Computed values

## Ni₂Al₃ (space group P3̄m1), Co interstitial defect (Coᵢ)
PBEsol results
remark: it's magnetic in only some functionals
Co defect site moment along the supercell's total magnetic moment: 0.00 μB

## gas-phase dissociative ionization e⁻ + PMe2(SMe) → PMe2⁺ + SMe + 2 e⁻
ωB97M-V//ωB97X-D3(BJ) results
remark: not checked against measurements
Eth (thermochemical, 0 K): 10.64 eV

## gaseous [In(NH2)]2
PBE0-D3(BJ) results
dipole moment: 1.37 D
HOMO eigenvalue: -5.11 eV
calculated HOMO–LUMO gap: 3.62 eV
zero-point energy (ZPE): 131.4 kJ mol⁻¹
standard absolute molar entropy, 298 K: 358 J/(mol K)
harmonic frequency of the mode with the highest IR intensity: 322 cm⁻¹

## reaction Rh(chd)* → Rh* + chd* on Rh(111), chd: 1,3-cyclohexadiene
rev-vdW-DF2 results
remark: DFT didn't follow the whole path
transition-state Rh–C bond length for the bond being broken: 2.09 angstrom
magnitude of the imaginary frequency at the transition state in the rigid-slab approximation: 58 cm⁻¹
net Bader charge of the adsorbate at the transition state: 0.18 e
change in forward activation energy on including zero-point energy: -0.07 eV